First-principles data

Compound  System  Theory  Remark  Binding energy of the reactant to the surface (negative if bound) [eV]  Reaction energy from separated reactants to separated products [eV]  Final-state energy with the by-product desorbed, referenced to the isolated reactants (best site found) [eV]  Reaction energy ΔE_r before product desorption, referenced to the separated reactants [eV]  Desorption energy of the gaseous byproduct [eV]
(101) surface of α-cristobalite SiO2 with 4.9 Q³ silanols per nm²  reaction O-SiH(NMe2)2* + glycol → O-SiH(NMe2)(OCH2CH2OH)* + HNMe2 (co-reactant's ligand exchange; following O-H* + SiH(NMe2)3 → O-SiH(NMe2)2* + HNMe2; the grafted Si is bonded to one O of the surface), cell area 1.63 nm²  r²SCAN+rVV10  not checked against measurements  -1.09  -0.59  -0.97  -1.39  0.79